W2Fe5Al3 (R-3m, #166)
functional: r²SCAN
magnetic moment: 0.1 μB/atom

Mg2BeAs2 (I-42d)
functional: r²SCAN+rVV10
magnetic moment: 0.0 μB/atom

K2NaAg3(CN)6 (P-31m)
functional: r²SCAN
magnetic moment: 0.0 μB/atom

monoclinic LiFeBO3
functional: r²SCAN+U
remark: the magnetic order is undecided
magnetic moment: 0.7 μB/atom

silyl bromide (SiH3Br) (Cmc2_1, #36)
functional: r²SCAN+rVV10
magnetic moment: 0.0 μB/atom

R-Nb2O5 (C2/m)
functional: HSE06
magnetic moment: 0.0 μB/atom

hexagonal sodium phosphide
functional: HSE06
magnetic moment: 0.0 μB/atom

FeNF3 (P4/mmm)
functional: r²SCAN+U
magnetic moment: 0.0 μB/atom

iron(III) hydroxide (Fe(OH)3) (P6_3, #173)
functional: r²SCAN+rVV10
magnetic moment: 0.0 μB/atom

MnTcI2Br4 (C2, #5)
functional: r²SCAN+U
magnetic moment: 0.0 μB/atom

Mo3GaC (Pm-3m, #221)
functional: r²SCAN
magnetic moment: 0.0 μB/atom

Th3Pt3Sb4 (I-43d, #220)
functional: PBE
magnetic moment: 0.0 μB/atom